DFT results

According to MACE-MPA-0 (machine-learned potential), neutral V(Ru) in TaRu3 (Pm-3m, No. 221) (32-site supercell, μ_Ta at the Ta-rich limit) has a defect formation energy of 2.15 eV.

According to PBEsol, Al substituting for Si (site 3 of 4) in CoNi3Si4 (Pm) (1 in 16) has a substitution energy E_sub of 0.28 eV.

According to PBE, YZrCo6B4 (P6/mmm) has a N(E) within ~0.4 eV of EF of 0.545 states/eV per atom and an alloy formation enthalpy from the P6/mmm parent compounds YCo3B2 and ZrCo3B2 of 6.725 meV/atom.

At the PBE level, CsCl-type YCu shows a N(E) within ~0.2 eV of EF of 0.598 states/eV per atom and a mean Fermi speed of 5.730 10⁵ m/s.

At the PBE level, HfSnS4 (Imma, No. 74) shows a theoretical Eg^dir of 0.413 eV.

At the rSCAN level, tricobalt tetraselenide (C2/m, No. 12) shows a net magnetic moment μ of 0.24 μB per atom.

According to HSE06@PBE, the (110) surface of zinc-blende SiGe (F-43m) (7.9 Å film, hydrogen-capped) has an EA of 3.08 eV.

At the LDA level, WMo3Se6Te2 (Pm) (remark: doubtful: it includes the strain energy of another functional's geometry) shows a formation energy per atom of -0.57 eV/atom.

According to PBEsol, silver indium ditelluride (R3m, No. 160) has a N(E) within ~0.2 eV of EF of 0.480 states/eV per atom and a mean Fermi speed of 6.235 10⁵ m/s.

According to rev-vdW-DF2, a (110)-oriented surface of L10 PdPt (9.7 Å thick layer) has a WF of 5.63 eV.

According to PBEsol, a (100)-oriented surface of dimanganese antimonide (P4/nmm, No. 129) (9.7 Å thick layer) (remark: not the ground state) has a N(E) within ~0.2 eV of EF of 1.172 states/eV per atom, a spin polarisation near the Fermi level of 8.52 % and a max. atomic spin moment ms of 3.564 Bohr magnetons.

According to PBEsol, ordered Ni2Zn0.5Cd0.5O4 (I-4, No. 82) has a calculated density of 6.262 g/cm3, a ⟨dNN⟩ of 1.896 Å, a unit cell dimension a of 5.937 Å, a c of 8.132 Å, an average distance from Zn to its 4 nearest neighbors of 1.997 Å and an average distance from Cd to its 4 nearest neighbors of 2.097 Å.

At the PBEsol level, a (010)-oriented surface of FeB-type titanium monosilicide (Pnma, No. 62) (3.6 Å thick layer) shows a WF of 4.35 eV.

According to MACE-MPA-0 (machine-learned potential), a (11-20)-oriented surface of CdInAlO4 (R3m, No. 160) (6.7 Å thick layer) has a specific surface energy of 0.78 J/m^2.

According to PBE, a (111)-oriented surface of bcc gold (4.8 Å thick layer) (remark: doubtful) has a N(E) within ~0.2 eV of EF of 0.220 states/eV per atom.

According to PBE, a two-dimensional (2D) nanosheet of Si4H (fluorine replacing the outermost hydrogen) has an EA of 5.81 eV.